DFT-PBEsol predicts that SnBa5S6 (C2/m) (under biaxial strain of -3% in the (100) plane) has a volume per atom of 30 Å3/atom. DFT-HSE06 gives MgGaZn2 (Pmma) (+1% uniaxial strain parallel to [001]) a volume per atom of 17 Å3/atom. DFT-r2SCAN gives AlGa2B2P5 (R3m) (+1% uniaxial strain parallel to [0001]) an effective mass of electrons of 0.38 m_0. rMS-RPBEl predicts that GaFeY (P4/nmm) has a DOS near E_F (about ±0.2 eV) of 0.594 states/eV per atom. HSEsol gives Fr3HCl2 (P-3m1) a lowest optical-branch frequency at the BZ center (negative for an imaginary mode) of 27.92 cm^-1. DFT-r2SCAN predicts that HfCuNS (R-3m) has a harmonic average of the effective mass of holes over crystal directions of 0.962 m_0. DFT-PBEsol gives SnGaFe6 (P-6m2) a magnetic moment of 1.6 μB per atom. DFT-r2SCAN predicts that Au2InBi2 (P21/m) has a calculated energy band gap of 0.0 eV.